Calculated properties

Q: What does transition-state theory on ωB97M-V//r2SCAN+rVV10 with a CCSD(T) cluster correction give for the reaction Si-H* + Si(nPr)Cl3 → Si-Si(nPr)Cl2* + HCl (ligand exchange on a hydrogen-ended surface) on H-passivated Si(100)-(2×1), each dimer atom bonded to one H (1.18 nm² cell) (remark: not checked against measurements; another reaction may be faster)?
A: The log10 of the number of barrier crossings per second per free site from the gas at 1 Torr, 100 °C is -21.5, the log10 of the number of barrier crossings per second per free site from the gas at 1 Torr, 200 °C is -16.9, the log10 of the number of barrier crossings per second per free site from the gas at 1 Torr, 300 °C is -13.9, the log10 of the number of barrier crossings per second per free site from the gas at 1 Torr, 400 °C is -11.8, the log10 of the surface reaction rate constant in s⁻¹, starting from the adsorbed state, at 100 °C is -14.3 and the log10 of the surface reaction rate constant in s⁻¹, starting from the adsorbed state, at 200 °C is -8.7.